Computed values

- zincblende Ge0.5Si0.5 in #216, germanium-site gallium (Ga_Ge), with the pure elements as reservoirs: r2SCAN with HSE06 band edges (remark: not checked against measurements) energy of defect formation with the Fermi level at the gap centre 0.21 eV, most stable charge state with the Fermi level at midgap -1 e
- In-Ga-Zn oxide (amorphous, 3:1:2 metal atomic ratio), O atom (neighbours Zn at 2.04 Å (which has 4 O), In at 2.07 Å (6 O), In at 2.24 Å (5 O), In at 2.29 Å (5 O); 2.71 Å from the defect) at an O vacancy (charge 0; the missing O was bonded to 3 In; nearest metals In at 1.3 Å, In at 1.9 Å, In at 2.6 Å, In at 3.6 Å and Zn at 3.8 Å): HSE06 ΔSCF on r2SCAN geometries (remark: not checked against measurements; a learned potential made the glass) ΔBE(O 1s) relative to the O mean in the defect-free film -0.20 eV